First-principles data

## Ba-Mg-Ir-Zn compound BaMg2IrZn (space group P4/mmm, No. 123)
DFT (r2SCAN) results
resistivity × MFP, worst axis: 18.6 ×10⁻¹⁶ Ω m²

## Al2FeHf2Ir2Mg (space group P-4m2, No. 115)
DFT (r2SCAN) results
resistivity × MFP, worst axis: 26.3 ×10⁻¹⁶ Ω m²

## Y-Rh-Ga-Sn compound YRh4GaSn2 (space group R-3m, No. 166)
DFT (r2SCAN) results
resistivity × MFP, worst axis: 36.8 ×10⁻¹⁶ Ω m²

## V-Pd-Ag compound V3PdAg (space group I4mm, No. 107)
DFT (r2SCAN) results
resistivity × MFP, worst axis: 28.4 ×10⁻¹⁶ Ω m²

## C3N2NbTi4 (space group R-3m, No. 166)
DFT (r2SCAN) results
resistivity × MFP, worst axis: 18.8 ×10⁻¹⁶ Ω m²

## Sr-Rh compound Sr4Rh (space group Fdd2, No. 43)
DFT (r2SCAN) results
resistivity × MFP, worst axis: 46.1 ×10⁻¹⁶ Ω m²

## Y-Cu-Ag compound Y3Cu2Ag3 (space group P-62m, No. 189)
DFT (r2SCAN) results
resistivity × MFP, worst axis: 24.7 ×10⁻¹⁶ Ω m²

## V-Ni-Al compound V3NiAl (space group P21/m, No. 11)
DFT (r2SCAN) results
resistivity × MFP, worst axis: 70.0 ×10⁻¹⁶ Ω m²

## W-Rh compound WRh3 (space group P63/mmc, No. 194)
DFT (r2SCAN) results
resistivity × MFP, worst axis: 11.6 ×10⁻¹⁶ Ω m²

## strontium tantalum oxide SrTaO3 (space group Pnma, No. 62)
DFT (r2SCAN) results
resistivity × MFP, worst axis: 15.0 ×10⁻¹⁶ Ω m²

## nickel platinum antimonide NiPtSb (space group P21/m, No. 11)
DFT (r2SCAN) results
resistivity × MFP, worst axis: 16.6 ×10⁻¹⁶ Ω m²

## Ca2Pd4InGe3 (space group P-4m2)
DFT (r2SCAN) results
resistivity × MFP, worst axis: 28.7 ×10⁻¹⁶ Ω m²